DFT results

CuRb2PS4 (space group Fddd, orthorhombic) by r2SCAN+rVV10 => per-atom electron population of the occupied Rb(4p) states 6.0, DOS-weighted average of E − E_VBM over occupied Rb 4p states -11.57 eV, per-atom electron population of the occupied Cu(3d) states 9.8, DOS-weighted average of E − E_VBM over occupied Cu 3d states -1.51 eV, per-atom electron population of the occupied P(3p) states 2.8, per-atom electron population of the occupied S(3p) states 4.8
La-Pt-Ag compound LaPtAg (space group Cmcm, orthorhombic) by r²SCAN => interband ε2 at 3 eV 13, interband ε2 at 5 eV 7.3
V4Ru5Zn (space group P4/mmm) by r²SCAN => d ln μ/d ln V of the magnetic moment μ 5.31, modulus of hydrostatic compression 243 GPa
Dy3WO9B (space group P63, hexagonal) by r²SCAN => energy spacing of the two uppermost valence bands 0.00 eV
Ca-Mg-Rh compound Ca2MgRh3 (space group P63/mmc, hexagonal) by r²SCAN => E_f -0.43 eV/atom
chromium tungsten oxide CrWO3 (space group P21/c, monoclinic) by r2SCAN+U => elastic constant C44 81.3 GPa, elastic constant C55 52.6 GPa, elastic constant C66 99.5 GPa, elastic constant C15 41.3 GPa, elastic constant C25 -5.7 GPa, elastic constant C35 -22.6 GPa
La-Rh-Hg compound LaRhHg (space group Cmcm, orthorhombic) by r²SCAN => per-atom electron population of the occupied La(5d) states 2.2, normalized first moment of the occupied La 5d projected density of states about EF -2.41 eV, per-atom electron population of the occupied La(4f) states 0.2, normalized first moment of the occupied La 4f projected density of states about EF -1.78 eV, per-atom electron population of the occupied Rh(4d) states 8.4, normalized first moment of the occupied Rh 4d projected density of states about EF -2.24 eV
CsPtAtO6 (space group P312) by r2SCAN shifted to the HSE06 gap => no(589 nm) 3.32, index of refraction along c at a wavelength of 589 nm 2.02
cesium neodymium niobium oxide Cs3NdNb2O8 (space group P-3m1, trigonal) by r²SCAN => effective hole mass parallel to the ab plane 7.0 m0, effective hole mass along the crystallographic c axis 4.3 m0
Mg-Ag compound Mg5Ag6 (space group Immm, orthorhombic) by r²SCAN => silver 4d density of states at the Fermi energy per eV per silver atom 0.030
Pt-Cu compound Pt5Cu7 (space group P2, monoclinic) by r²SCAN => average Pt Bader charge -0.43 e, average Cu Bader charge 0.31 e
strontium americium vanadium oxide Sr2AmVO6 (space group Fm-3m, cubic) by r²SCAN => per-atom electron population of the occupied Am(6d) states 1.5, normalized first moment of the occupied Am 6d projected density of states about EF -4.77 eV, per-atom electron population of the occupied Am(5f) states 6.1, normalized first moment of the occupied Am 5f projected density of states about EF -1.42 eV, per-atom electron population of the occupied V(3d) states 2.9, normalized first moment of the occupied V 3d projected density of states about EF -4.75 eV
vanadium silicide V7Si (space group I4/mmm, tetragonal) by r²SCAN => per-atom electron population of the occupied V(3d) states 4.0, normalized first moment of the occupied V 3d projected density of states about EF -1.42 eV, per-atom electron population of the occupied Si(3p) states 3.3, normalized first moment of the occupied Si 3p projected density of states about EF -3.60 eV
lead titanium fluoride PbTiF5 (space group C2/c, monoclinic) by r2SCAN+U => mean atomic volume 17.0 Å³/atom
Mn-Co-Pt-Al compound MnCoPtAl (space group F-43m, cubic) by r²SCAN (remark: metallic, and in good metals electrons carry most of the heat) => Pugh's ductility index (B/G) 2.10, longitudinal sound velocity 5.38 km/s, shear wave velocity 2.90 km/s, mean sound speed 3.24 km/s, Debye temperature 408 K, κph,min 1.1 W/(m K)
lanthanum nickel indium arsenide La2Ni4InAs3 (space group P-4m2, tetragonal) by r²SCAN => normalized first moment of the occupied As 4p projected density of states about EF -4.00 eV